Computed values

Q: What does optB88-vdW on rev-vdW-DF2 geometries give for an ordered monolayer of the phosphonic acid C8H19O3P (R-PO(OH)2 → RPO3H* + ½ H2, R = octyl) on (110) face of bare niobium (4.34 molecules per nm², 1 per cell) (remark: this kind of calculation missed its lab check; such changes were mostly too negative; noisy by about 0.05 eV)?
A: The ΔΦ is -2.30 eV.

Q: What does rev-vdW-DF2 give for an ordered monolayer of the alcohol C10H5F17O (R-OH → RO* + H*, R = 1H,1H,2H,2H-perfluorodecyl, H* on a surface anion) on bare tetragonal SrTiO3(001), SrO-ended (1.65 molecules per nm², 1 per cell) (remark: this kind of calculation missed its lab check; such changes were mostly too negative)?
A: The work function change upon coating (vacuum level shift, no band bending) is 0.38 eV.

Task: estimate the optB88-vdW on rev-vdW-DF2 geometries result for an ordered monolayer of the carboxylic acid C7HF5O2 (R-COOH → RCOO* + ½ H2, R = pentafluorophenyl) on (0001) face of bare cobalt (3.17 molecules per nm², 2 per cell) (remark: this kind of calculation missed its lab check; such changes were mostly too negative; noisy by about 0.05 eV).
Answer: ΔΦ 0.13 eV

Q: What does optB88-vdW on rev-vdW-DF2 geometries give for an ordered monolayer of the aminosilane C16H34F3NSi (O-H* + R-SiMe2(NMe2) → O-SiMe2R* + HNMe2, R = 12,12,12-trifluorododecyl) on α-Al2O3(0001) hydroxylated to 15.3 bridge-bonded OH per nm² (3.41 molecules per nm², 2 per cell) (remark: this kind of calculation missed its lab check; such changes were mostly too negative)?
A: The work function change upon coating (vacuum level shift, no band bending) is 2.16 eV.